formula, symmetry, case, functional, remark, ΔE_sub [eV]
delafossite CuInO2, -, "Er substituting for In, 1 in 7", DFT-PBEsol, "doubtful: the run may have ended in a false, metastable or unconverged electronic or spin state", -4.02
Ca3Pt2Ga4, C2/m, "Al substituting for Pt, 1 in 6", MACE-MPA-0 (machine-learned potential), -, 1.46
Ga₂AgLiS₄, I-4, "substitutional gold on the silver site (Au(Ag)), 1 in every 4 substituted", DFT (r2SCAN), -, 0.70
Mn₂SrBaO₅, P4/mmm, "substitutional titanium on the manganese site (Ti(Mn)), 1 in every 8 substituted", hybrid DFT (HSE06), not the ground state; doubtful: it includes the strain energy of another functional's geometry, -4.96
δ′-NbN, -, "substitutional silicon on the niobium site (Si(Nb)), 1 in every 18 substituted", hybrid DFT (HSE06), -, 4.89
Al₅Rh₄Ru, P4/mmm, "substitutional silver on the ruthenium site (Ag(Ru)), 1 in every 4 substituted", optB88-vdW, doubtful: it includes the strain energy of another functional's geometry, 1.61
cubic ZrN, -, "substitutional lutetium on the zirconium site (Lu(Zr)), 1 in every 27 substituted", PET-MAD-S 1.6 (machine-learned potential), -, -0.53
CoRu₃V₄, P4/mmm, "substitutional iron on the ruthenium site (Fe(Ru)) (8-fold site), 1 in every 12 substituted", DFT (r2SCAN), -, 0.41
MoNbTa₂C₃, R3m, "substitutional zirconium on the tantalum site (Zr(Ta)) (3-fold site), 1 in every 8 substituted", hybrid DFT (HSE06), -, -0.28
Ru₄BaSb₁₂, Im-3, "substitutional iron on the ruthenium site (Fe(Ru)), 1 in every 8 substituted", DFT (r2SCAN), doubtful, 0.70
AuNb₃N, R-3m, "substitutional aluminum on the gold site (Al(Au)), 1 in every 7 substituted", DFT-PBEsol, -, 0.20
In₂CuAgTe₄, I-42m, "substitutional cadmium on the silver site (Cd(Ag)), 1 in every 4 substituted", DFT-PBEsol, -, -0.04
SrTaIr2Al, I-4m2, "Si substituting for Al, 1 in 5", DFT (LDA), doubtful: it includes the strain energy of another functional's geometry, 0.09
SiGe, Pmmn, "Al substituting for Si, 1 in 16", DFT (r2SCAN), -, 0.50
VTi₄Ge₃, C2/c, "substitutional molybdenum on the vanadium site (Mo(V)), 1 in every 4 substituted", DFT (r2SCAN), -, 0.17
Ga₇Cu₂Y₃, C2/m, "substitutional silicon on the gallium site (Si(Ga)) (7-fold site), 1 in every 21 substituted", DFT-PBEsol, -, 0.11
GeSiC, I-4m2, "As substituting for Si, 1 in 10", optB86b-vdW, doubtful: it includes the strain energy of another functional's geometry, 0.96
geikielite (TiMgO₃), R-3, "substitutional copper on the titanium site (Cu(Ti)), 1 in every 14 substituted", DFT (r2SCAN), -, 10.25
Ga2AlN3, P31m, "Sn substituting for Ga (site 1 of 2), 1 in 12", SCAN+rVV10, doubtful: it includes the strain energy of another functional's geometry, 3.75
Pt₃RuSr₂Ge₄, P-4m2, "substitutional nickel on the platinum site (Ni(Pt)) (4-fold site), 1 in every 9 substituted", hybrid DFT (HSE06), -, 1.29
A15 Nb3Ir, -, "Bi at the Ir position, 1 in 8", DFT-PBEsol, -, 2.32
CuSrBa, P1, "substitutional zinc on the copper site (Zn(Cu)) (site 2 of 2), 1 in every 12 substituted", DFT (LDA), doubtful: it includes the strain energy of another functional's geometry, -0.06
SnGe5, P21/m, "Ga substituting for Sn, 1 in 8", hybrid DFT (HSE06), doubtful: it includes the strain energy of another functional's geometry, -0.01
VTiNb₂O₈, Imm2, "substitutional nitrogen on the oxygen site (N(O)) (site 1 of 4), 1 in every 24 substituted", DFT (r2SCAN), -, 3.12
Ni₂PO₅, Fddd, "substitutional arsenic on the phosphorus site (As(P)), 1 in every 4 substituted", DFT-PBEsol, doubtful, 4.02
ScAs3S6, P21/m, "Sn substituting for As (site 1 of 3), 1 in 12", DFT (r2SCAN), doubtful: it includes the strain energy of another functional's geometry, -0.37
Ti₂CaO₄, Cmcm, "substitutional gallium on the titanium site (Ga(Ti)), 1 in every 12 substituted", PET-OMAD-S (machine-learned potential), -, 3.19
Cu₂CaSb₂O₄Se₂, C2/m, "substitutional bismuth on the antimony site (Bi(Sb)), 1 in every 8 substituted", r2SCAN+D3(BJ), -, 0.25
ZnMoO4, P2/c, "Fe substituting for Zn, 1 in 4", r2SCAN+rVV10, doubtful: it includes the strain energy of another functional's geometry, 0.52
ordered CdS₀.₂₅Se₀.₇₅, Pmm2, "substitutional chlorine on the sulfur site (Cl(S)), 1 in every 4 substituted", vdW-DF2, doubtful: it includes the strain energy of another functional's geometry, -0.25
beta-As₂Te₃, R-3m, "substitutional silver on the arsenic site (Ag(As)), 1 in every 14 substituted", mBEEF, doubtful: it includes the strain energy of another functional's geometry, 0.33
Ni₆LaGe₄, P-6m2, "substitutional zinc on the germanium site (Zn(Ge)) (9-fold site), 1 in every 12 substituted", DFT (r2SCAN), -, 0.85